DFT results

Compound & Symmetry & Functional & Result \\
\hline
Lu13Ni6In & R-3m & DFT-r2SCAN & ρλ along the worst axis 37.5 ×10⁻¹⁶ Ω m² \\
In$_2$CoMg & Imm2 & DFT-r2SCAN & ρλ along the worst axis 31.3 ×10⁻¹⁶ Ω m² \\
La2MgCoSn & P4/mmm & DFT-r2SCAN & ρλ along the worst axis 43.1 ×10⁻¹⁶ Ω m² \\
Rh$_2$Mg$_2$Ge$_3$ & C2/m & DFT-r2SCAN & ρλ along the worst axis 21.1 ×10⁻¹⁶ Ω m² \\
Mo$_4$V$_5$Ta & P4/mmm & DFT-r2SCAN & ρλ along the worst axis 10.3 ×10⁻¹⁶ Ω m² \\
Al$_{15}$AuPt$_4$La$_5$ & I4mm & DFT-r2SCAN & ρλ along the worst axis 29.6 ×10⁻¹⁶ Ω m² \\
Au$_4$Ag$_3$Mn & I4/mmm & DFT-r2SCAN & ρλ along the worst axis 13.3 ×10⁻¹⁶ Ω m²; spin polarization of the current 35 % \\
Zr$_5$P$_2$S$_4$ & R$\bar{3}$m & r2SCAN+rVV10 & ρλ along the worst axis 177 ×10⁻¹⁶ Ω m² \\
In$_5$CuRh$_6$ & Cmmm & DFT-r2SCAN & ρλ along the worst axis 24.0 ×10⁻¹⁶ Ω m² \\
Hf2ZrCu4Si4 & Immm & DFT-r2SCAN & ρλ along the worst axis 23.3 ×10⁻¹⁶ Ω m² \\
GaPdZr$_2$ & Amm2 & DFT-r2SCAN & ρλ along the worst axis 20.4 ×10⁻¹⁶ Ω m²; spin polarization of the current 11 % \\
Cu$_9$BaSi$_4$ & I4/mcm & DFT-r2SCAN & ρλ along the worst axis 57.0 ×10⁻¹⁶ Ω m² \\
Al$_3$Ga$_2$Mg$_2$ & Cmmm & DFT-r2SCAN & ρλ along the worst axis 9.33 ×10⁻¹⁶ Ω m² \\
BiIn$_3$Mg & P$\bar{1}$ & r2SCAN+rVV10 & ρλ along the worst axis 21.1 ×10⁻¹⁶ Ω m² \\
Pa$_4$CrO$_{10}$ & P$\bar{1}$ & DFT-r2SCAN & ρλ along the worst axis 97.7 ×10⁻¹⁶ Ω m²; spin polarization of the current -100 % \\
MnNi$_2$S$_4$ & Imma & DFT-r2SCAN & ρλ along the worst axis 29.3 ×10⁻¹⁶ Ω m²; spin polarization of the current 97 % \\